DFT results

Q: What does ωB97M-V/SMD//B3LYP-D4 with no outer waters give for aqueous [Fe(C2H6NO)(H2O)4]²⁺ (octahedral, sextet, ligand bound by 1 alcohol O and 1 amine N; ligand, in any protonation state: ethanolamine)?
A: The Wiberg bond order from Fe to the ligand's alcohol O is 0.72, the Fe–ligand Wiberg bond order (amine N donor) is 0.28, the min. Fe–O(aqua) Wiberg bond order (WBO) is 0.17 and the max. WBI(Fe–OH2) is 0.21.